Computed values

harmonic transition-state theory on r2SCAN+rVV10//rev-vdW-DF2 gives on Ir(111), the step Ir(cyclo-CCHCHCHCH)(CO)2(a) → Ir(CO)2(a) + cyclo-CCHCHCHCH(a) (remark: the same calculation in rev-vdW-DF2 missed its lab check on barriers) a log10(k_f/s⁻¹) at 200 °C of 3.8, a log10(k_f/s⁻¹) at 300 °C of 5.6, a log10(k_f/s⁻¹) at 400 °C of 6.8 and a log10 of the backward rate constant in site⁻¹ s⁻¹ at 300 °C and unit coverages of 11.6.
r2SCAN+rVV10 gives V_O point defect at the 180° DW on (010) in o-HfO2 (Pca2_1) (with the tetragonal pattern reversed and the polar layers in register, which is locally Pbca, charge +2, defect at (0.25, 0.25, 0.25) of the non-polar parent's cell, 4-fold O site, one defect per 53 Å² of wall, wall moving with oxygen staying in its cation tetrahedron) (remark: not checked against measurements) a domain-wall propagation barrier in the absence of the defect, at equal wall area of 2.124 eV.
scalar-relativistic r2SCAN gives a pair of neutral He and F atoms in vacuum (lowest-energy spin-unrestricted solution found) a mean-square total spin ⟨S²⟩ at a distance of 0.6 Å of 0.75, a mean-square total spin ⟨S²⟩ at a distance of 0.7 Å of 0.75, a mean-square total spin ⟨S²⟩ at a distance of 0.8 Å of 0.75, a mean-square total spin ⟨S²⟩ at a distance of 0.9 Å of 0.75, a mean-square total spin ⟨S²⟩ at a distance of 1 Å of 0.75 and a mean-square total spin ⟨S²⟩ at a distance of 1.1 Å of 0.75.
r2SCAN+rVV10 on rev-vdW-DF2 geometries gives one In atom on free-standing monolayer 1H-TaS2 with one Ta vacancy (remark: not checked against measurements; a trap on the path costs more to leave; the highest hop lies on one face, not in the crossing; noisy, as this method makes the sheet falsely magnetic) a ΔE‡ for passage through the sheet, relative to the landing site of 0.13 eV.
r²SCAN gives an extra Rh atom in organosilicate glass (SiCOH) with one methyl group to each Si (charge 0, mean over cells) (remark: the glass is a bond-switching model) a Bader charge of Rh at the start of migration of -0.24 e, a net spin moment at the start of migration of 1 Bohr magnetons, a distance from Rh to its nearest atom at the start of migration of 2.03 Å and a host strain energy at the start of the migration path of 4.10 eV.
r2SCAN+rVV10//rev-vdW-DF2 gives CH2CHCHCH2O(a) → CH2CHCHCH2(a) + O(a) on the Rh(211) facet (remark: the same calculation in rev-vdW-DF2 missed its lab check; the slab's lower magnetic state isn't used) a forward barrier E_a,fwd, referenced to the adsorbed reactant of 0.86 eV.
r2SCAN+rVV10 gives ZrO2 + 6.25 at.% In + 6.25 at.% Ta (cation basis), orthorhombic Pbca, antipolar (cell and ions relaxed to zero stress, single Zr28In2Ta2O64 SQS cell) an effective coordination number of indium of 6.8, a d_mean(In), bond length of 2.208 Å, an effective coordination number of zirconium of 6.8, a d_mean(Zr), bond length of 2.148 Å, an effective coordination number of tantalum of 6.8 and a d_mean(Ta), bond length of 2.052 Å.
scalar-relativistic r2SCAN predicts that a pair of neutral Os and Bi atoms in vacuum (lowest-energy spin-unrestricted solution found) has a net number of unpaired spins at a separation of 1.8 Å of 1 and a net number of unpaired spins at a separation of 2 Å of 1.
r2SCAN on r2SCAN+rVV10 geometries predicts that the adsorbed product of the step O-Si(OEt)3* + H2O → O-Si(OH)(OEt)2* + EtOH (earlier: Si(OEt)4 binds at O-H and loses OEt as EtOH) on a-SiO2 (4.1 OH/nm²) (coverage = 0.69/nm2) (remark: one small patch, and a learned potential made the glass; the surface is metastable, as it has a lower form; the product may have lower forms) has a change in vacuum level on adsorption (after minus before) of -0.04 eV.
rev-vdW-DF2 gives CH3CHCHC(CH3)O adsorbed on Si-terminated CoSi2(111) (remark: this method missed its lab check on binding energies) a harmonic Gibbs free energy of adsorption at 10 Pa and 200 °C of -0.15 eV, a harmonic Gibbs free energy of adsorption at 10 Pa and 300 °C of 0.16 eV and a harmonic Gibbs free energy of adsorption at 10 Pa and 400 °C of 0.46 eV.
PBE0-D3(BJ)//ωB97X-D3(BJ) predicts that gaseous NbI⁻ (sextet, anion of: niobium monoiodide) (remark: a ground state's spin is unsure) has an electronic energy of the quartet relative to the sextet of 0.51 eV.
r2SCAN ΔSCF on r2SCAN+rVV10 geometries predicts that a surface Ni atom (bonded to 5 Si, and to Ga of the adsorbate; 0.1 Å below the adsorbate-free surface's top heavy atom) beside reacted GaEt3 (split into C2H5Ga (on Ni) and 2 × C2H5 (on Si)) on pristine (010) facet of Pnma NiSi (smallest lattice constant b) (coverage = 0.89/nm2) (remark: its lab check passed, but had no case like this; the thin slab distorts; the surface is metastable, as it has a lower form; its calibration, in a metal, may not carry over; other products may be lower) has a Ni 2p3/2 BE (vs. E_F, one-point calibration to experiment) of 853.27 eV.